DFT results

Task: estimate the DFT-HSE06 result for the (100) facet of Ca4FeO5 in I4/m (t_film = 3.7 Å).
Answer: electron affinity 1.25 eV

Task: estimate the DFT-r2SCAN result for the (11-20) facet of SrAg2Te2 in P-3m1 (t_film = 13.9 Å).
Answer: electron affinity 2.97 eV

Task: estimate the DFT-HSE06 result for the (11-20) facet of CsPbTlCl6 in P312 (t_film = 3.6 Å).
Answer: electron affinity 3.80 eV

Task: estimate the DFT-PBEsol result for the (010) surface of CdSnZnO3 in P21/m (8.8 Å film).
Answer: electron affinity 4.36 eV

Q: What does vdW-DF3-opt2 give for a sheet of HfZrS2Se2 in Cm (2 ML)?
A: The electron affinity is 5.32 eV.

Task: estimate the DFT-HSE06 result for the (010) facet of Ag2SiSe3 in P2_1/c (t_film = 3.4 Å).
Answer: electron affinity 3.30 eV

Q: What does r2SCAN+D3(BJ) give for a sheet of Zr2TiS4Se2 in Cm (2 ML) (remark: doubtful)?
A: The electron affinity is 5.47 eV.

Q: What does DFT-r2SCAN give for a sheet of NiV2F12 in P-1 (1 layer)?
A: The electron affinity is 6.94 eV.